First-principles data

tetragonal CaMg14Zr (space group #123), neutral antisite Ca on the Mg sublattice (Ca_Mg) (site 4 of 5), 32-atom cell
functional: DFT (LDA)
electronic density of states near the Fermi level (within about 0.4 eV): 0.616 states/eV per atom

Sc4Pd2Al (space group R-3m), neutral Pd vacancy, 28-atom cell
functional: DFT (r2SCAN)
electronic density of states near the Fermi level (within about 0.4 eV): 0.764 states/eV per atom

orthorhombic Ti4Ni2P3 (space group #38)
functional: hybrid DFT (HSE06)
electronic density of states near the Fermi level (within about 0.4 eV): 0.368 states/eV per atom

Fe3Co4NiB4 (space group Cmm2), Mn substituting for Fe (next to 4 B, 8 Co, 1 Fe and 2 Ni), 1 in 9
functional: hybrid DFT (HSE06)
electronic density of states near the Fermi level (within about 0.4 eV): 0.218 states/eV per atom
spin polarization near the Fermi level: -1.92 %
total spin magnetic moment of the cell: 43.09 μB
highest spin magnetic moment among all atomic sites: 3.409 μB

orthorhombic LiCaSi2 (space group #62), Mg dopant on a Li site (Mg_Li), 12.5% Mg
functional: LAK
electronic density of states near the Fermi level (within about 0.4 eV): 0.243 states/eV per atom

LaPdGaN (space group P4/nmm), neutral Ga-on-Pd antisite, 32-atom cell
functional: hybrid DFT (HSE06)
electronic density of states near the Fermi level (within about 0.4 eV): 0.255 states/eV per atom

tetragonal La2AgAl7 (space group #99), neutral Ag vacancy (V_Ag), 40-atom cell
functional: DFT (PBEsol)
electronic density of states near the Fermi level (within about 0.4 eV): 0.378 states/eV per atom

cubic Pt3Al, Cd dopant on an Al site (Cd_Al), 1 in 8
functional: DFT (PBEsol)
electronic density of states near the Fermi level (within about 0.4 eV): 0.628 states/eV per atom

monoclinic Sc2Ag3Ga2 (space group #12)
functional: r2SCAN-L
electronic density of states near the Fermi level (within about 0.4 eV): 0.543 states/eV per atom

rhombohedral Ca2Mg3Ga (space group #166), Sn dopant on a Ga site (Sn_Ga), 1 in 4
functional: DFT (r2SCAN)
electronic density of states near the Fermi level (within about 0.4 eV): 0.562 states/eV per atom

rhombohedral Ge2BiGaTe5 (space group #160)
functional: vdW-DF
electronic density of states near the Fermi level (within about 0.4 eV): 0.341 states/eV per atom

orthorhombic Mn2B (space group #70)
functional: hybrid DFT (HSE06)
electronic density of states near the Fermi level (within about 0.4 eV): 0.563 states/eV per atom